crystal & method & remark & static k value \\
\hline
amorphous Si69Al24Ca7 oxynitride with 22% N & DFT (r2SCAN) & a learned potential made the glass & 6.22 \\
amorphous Ge$_{30}$Se$_{20}$S$_{50}$ & DFT (r2SCAN) & a learned potential made the glass & 6.25 \\
amorphous In$_{20}$Ge$_{10}$As$_{6}$Se$_{64}$ & DFT (r2SCAN) & a learned potential made the glass & 14.2 \\
amorphous La$_{0.54}$Zr$_{0.46}$O$_{1.436}$N$_{0.196}$ & DFT (r2SCAN) & a learned potential made the glass & 25.1 \\
amorphous Sb$_{29}$Se$_{36}$S$_{35}$ & DFT (r2SCAN) & a learned potential made the glass & 17.0 \\
amorphous 87.6SiO$_{2}$·12.4Na$_{2}$O & DFT (r2SCAN) & a learned potential made the glass & 4.62 \\
amorphous SiO$_{2}$ & DFT (r2SCAN) & a learned potential made the glass & 3.70 \\
amorphous Si$_{0.83}$B$_{0.17}$O$_{0.539}$N$_{0.917}$ & DFT (r2SCAN) & a learned potential made the glass & 6.49 \\
amorphous Ga52In48 oxide & DFT (r2SCAN) & a learned potential made the glass & 13.7 \\
amorphous Si$_{0.78}$Zr$_{0.22}$O$_{1.106}$N$_{0.596}$ & DFT (r2SCAN) & a learned potential made the glass & 8.48 \\
amorphous 46.7B$_{2}$O$_{3}$·20Y$_{2}$O$_{3}$·33.3SiO$_{2}$ & DFT (r2SCAN) & a learned potential made the glass & 7.81 \\
amorphous 44.4La$_{2}$O$_{3}$·37TiO$_{2}$·14.8ZrO$_{2}$·3.7Ta$_{2}$O$_{5}$ & DFT (r2SCAN) & a learned potential made the glass & 23.8 \\
amorphous Ge24Sb20Te30Se26 & DFT (r2SCAN) & a learned potential made the glass & 26.9 \\
amorphous Ag$_{20}$Ge$_{19}$Si$_{11}$S$_{50}$ & DFT (r2SCAN) & a learned potential made the glass & 13.8 \\
amorphous As$_{28}$Sb$_{8}$Te$_{40}$Se$_{24}$ & DFT (r2SCAN) & a learned potential made the glass & 21.8 \\
amorphous Zr62La38 oxynitride with 22% N & DFT (r2SCAN) & a learned potential made the glass & 27.5 \\